First-principles data

Compound & Case & Functional & Remark & Change in adsorbate binding energy from the clean surface (positive = weakened, negative = strengthened) [eV] \\
\hline
atomic O adsorbed on Ru(0001) precovered with 1.3 hfac per nm² & 1.59 nm² cell, hfac: hexafluoroacetylacetonate & rev-vdW-DF2 & this method missed its lab check on clean surfaces; the clean surface's cell may differ in width & -0.07 \\
AlH$_3$(N(CH$_3$)$_3$) on the Mo(110) surface at an I precoverage of 5.3 per nm² & A = 1.12 nm² & optB88-vdW//rev-vdW-DF2 & the same calculation in rev-vdW-DF2 missed its lab check on clean surfaces; it may split as it lands; an adsorbed state may be short-lived & 1.03 \\